Formula; Space group; Functional; Result
Nb6RuZn; Pm-3, No. 200; DFT-r2SCAN; E_ads(H) from r2SCAN -0.867 eV
MoOsZn4; F-43m, No. 216; DFT-r2SCAN; average volume per atom 13.3 Å³ per atom